| crystal | symmetry | case | theory | remark | surface energy [J/m²] |
|---|---|---|---|---|---|
| Ti3Cu2Ga(110) surface | No. 123 | 7.9 Å film | HSE12s | doubtful: it includes the strain energy of another functional's geometry | 1.88 |